Computed values

| formula | symmetry | functional | result |
|---|---|---|---|
| tetragonal Sr2Pt4InSn3 | P-4m2, No. 115 | r2SCAN | In quadrupolar coupling magnitude 35.2 MHz; highest NQR transition frequency for In 5.87 MHz |
| tetragonal TaCuZn2 | P4mm, No. 99 | r2SCAN | Cu quadrupolar coupling magnitude 3.91 MHz; highest NQR transition frequency for Cu 1.95 MHz |
| triclinic C20H10F2N2O2 | P-1, No. 2 | r2SCAN+rVV10 | N quadrupolar coupling magnitude 3.87 MHz; highest NQR transition frequency for N 3.07 MHz; principal EFG component Vzz at the F site 27.9 ×10²¹ V/m²; electric field gradient asymmetry η at the fluorine nucleus 0.16 |
| BaVSi2O7 | Cmcm | r2SCAN+U | V quadrupolar coupling magnitude 10.1 MHz; highest NQR transition frequency for V 2.16 MHz; principal EFG component Vzz at the Si site 2.48 ×10²¹ V/m²; electric field gradient asymmetry η at the silicon nucleus 0.72 |
| InGe6Se8 | R-3 | r2SCAN+rVV10 | Ge quadrupolar coupling magnitude 27.7 MHz; highest NQR transition frequency for Ge 4.55 MHz |
| monoclinic Cs3AuIBr | P2_1/m, No. 11 | r2SCAN+rVV10 | Br quadrupolar coupling magnitude 11.2 MHz; highest NQR transition frequency for Br 6.08 MHz |
| triclinic RbRuHCl6 | P-1, No. 2 | r2SCAN+rVV10 | Ru quadrupolar coupling magnitude 171 MHz; highest NQR transition frequency for Ru 46.7 MHz; principal EFG component Vzz at the H site 0.52 ×10²¹ V/m²; electric field gradient asymmetry η at the hydrogen nucleus 0.27; H quadrupolar coupling magnitude 0.036 MHz; highest NQR transition frequency for H 0.029 MHz |
| BaZnInGa2 | Imm2 | r2SCAN | Zn quadrupolar coupling magnitude 4.60 MHz; highest NQR transition frequency for Zn 1.25 MHz; principal EFG component Vzz at the In site -11.5 ×10²¹ V/m²; electric field gradient asymmetry η at the indium nucleus 0.02; In quadrupolar coupling magnitude 214 MHz; highest NQR transition frequency for In 35.7 MHz |
| MgPt9Al2 | P4/mmm | r2SCAN | Al quadrupolar coupling magnitude 0.379 MHz; highest NQR transition frequency for Al 0.114 MHz |
| Ag2NiGaF7 weberite | - | r2SCAN+U | Ga quadrupolar coupling magnitude 5.70 MHz; highest NQR transition frequency for Ga 2.90 MHz |
| tetragonal MgGa2SnN4 | I-42m, No. 121 | r2SCAN | N quadrupolar coupling magnitude 2.20 MHz; highest NQR transition frequency for N 1.81 MHz |
| tetragonal TlAg2VS4 | I-42m, No. 121 | r2SCAN | V quadrupolar coupling magnitude 0.476 MHz; highest NQR transition frequency for V 0.102 MHz; principal EFG component Vzz at the S site 3.55 ×10²¹ V/m²; electric field gradient asymmetry η at the sulfur nucleus 0.41; S quadrupolar coupling magnitude 5.96 MHz; highest NQR transition frequency for S 3.06 MHz |
| rhombohedral Sr2PdPtO6 | R-3, No. 148 | r2SCAN | O quadrupolar coupling magnitude 10.7 MHz; highest NQR transition frequency for O 3.11 MHz |
| tetragonal Nb5ZnSb2 | I4/mcm, No. 140 | r2SCAN | Sb quadrupolar coupling magnitude 177 MHz; highest NQR transition frequency for Sb 52.2 MHz |
| orthorhombic SrLaAg2 | Amm2, No. 38 | r2SCAN | La quadrupolar coupling magnitude 19.1 MHz; highest NQR transition frequency for La 4.04 MHz |
| rhombohedral La2CoPtO6 | R-3, No. 148 | r2SCAN+U | Co quadrupolar coupling magnitude 92.0 MHz; highest NQR transition frequency for Co 19.7 MHz; principal EFG component Vzz at the O site 11.4 ×10²¹ V/m²; electric field gradient asymmetry η at the oxygen nucleus 0.14; O quadrupolar coupling magnitude 7.05 MHz; highest NQR transition frequency for O 2.11 MHz |